r²SCAN predicts that a nearest-neighbor Ca_Ga–F_N pair in hexagonal gallium nitride (charge +1) (remark: such values missed their lab check) has an initial-state N 1s binding-energy shift from the perfect crystal (mean over 2 atoms 3.8 Å from the defect's centre) of 0.61 eV.